Simulation summary

Sc2ZrN2 [R-3m]; r²SCAN+SOC; electronic density of states near the Fermi level (within about 0.4 eV): 0.517 states/eV per atom
ScHfZr2 [P4/mmm], neutral Sc vacancy, 32-atom cell; vdW-DF-cx; electronic density of states near the Fermi level (within about 0.4 eV): 1.451 states/eV per atom
Sr2Pd [I4/mmm, tetragonal], Au incorporated on the Pd sublattice (Au_Pd), 1 out of 9; DFT-HSE06; electronic density of states near the Fermi level (within about 0.4 eV): 0.542 states/eV per atom
Ba2LaRhO6 [Fm-3m], Cl substituting for O, 1 in 18; DFT-PBEsol (remark: doubtful: two programs disagree under PBEsol); electronic density of states near the Fermi level (within about 0.4 eV): 0.424 states/eV per atom; spin polarization around the Fermi energy: -48.49 %; M_tot per cell: 4.996 μB
Ag2In5 [I4/mmm, tetragonal]; HSE12; electronic density of states near the Fermi level (within about 0.4 eV): 0.336 states/eV per atom
Ti3TaC [C2/m], Si substituting for C, 1 in 6; DFT-HSE06; electronic density of states near the Fermi level (within about 0.4 eV): 0.617 states/eV per atom
Ta5NbC6 [P-3m1], neutral Nb vacancy, 48-atom cell; DFT-PBEsol; electronic density of states near the Fermi level (within about 0.4 eV): 0.303 states/eV per atom
Ta3In [Pm-3n, cubic]; HISS; electronic density of states near the Fermi level (within about 0.4 eV): 0.994 states/eV per atom